DFT results

rev-vdW-DF2 run on pseudomorphic Pt on bare ZrN(100) (remark: the same calculation in r2SCAN+rVV10 missed its lab check on wetting; includes a change of the substrate itself) finished: film growth energy per atom for ML 1 with unstrained bulk metal as the reference (negative sign = wetting) = 0.76 eV, formation energy per atom of monolayer 2 relative to the unstrained bulk metal = 0.12 eV, difference in surface energy between the 1 ML-covered and clean substrate, film atoms referenced to the bulk metal = 1.16 J/m^2
DFT-PBEsol run on Rh grown pseudomorphically on the clean TaC(100) surface (remark: the same calculation in r2SCAN+rVV10 missed its lab check on wetting) finished: film growth energy per atom for ML 1 with unstrained bulk metal as the reference (negative sign = wetting) = 0.49 eV, formation energy per atom of monolayer 2 relative to the unstrained bulk metal = 0.68 eV, formation energy per atom of monolayer 3 relative to the unstrained bulk metal = -0.17 eV, difference in surface energy between the 1 ML-covered and clean substrate, film atoms referenced to the bulk metal = 0.79 J/m^2, adsorption energy per atom of the first monolayer, free-atom reference (positive = exothermic) = 6.19 eV
RPBE run on pseudomorphic Mg on W(100) (remark: the same calculation in r2SCAN+rVV10 missed its lab check on wetting) finished: film growth energy per atom for ML 1 with unstrained bulk metal as the reference (negative sign = wetting) = -1.21 eV, formation energy per atom of monolayer 2 relative to the unstrained bulk metal = 0.03 eV, formation energy per atom of monolayer 3 relative to the unstrained bulk metal = 0.05 eV, difference in surface energy between the 1 ML-covered and clean substrate, film atoms referenced to the bulk metal = -1.90 J/m^2, adsorption energy per atom of the first monolayer, free-atom reference (positive = exothermic) = 2.55 eV, overlayer-to-subsurface energy difference per atom, E_sub − E_surf, for the first ML capped by one substrate layer = 3.40 eV
DFT-PBEsol run on pseudomorphic Ta overlayer on Rh(110) (remark: the same calculation in r2SCAN+rVV10 missed its lab check on wetting) finished: film growth energy per atom for ML 1 with unstrained bulk metal as the reference (negative sign = wetting) = -0.52 eV, formation energy per atom of monolayer 2 relative to the unstrained bulk metal = 0.30 eV, formation energy per atom of monolayer 3 relative to the unstrained bulk metal = 0.22 eV, difference in surface energy between the 1 ML-covered and clean substrate, film atoms referenced to the bulk metal = -0.82 J/m^2, adsorption energy per atom of the first monolayer, free-atom reference (positive = exothermic) = 9.45 eV, overlayer-to-subsurface energy difference per atom, E_sub − E_surf, for the first ML capped by one substrate layer = -0.96 eV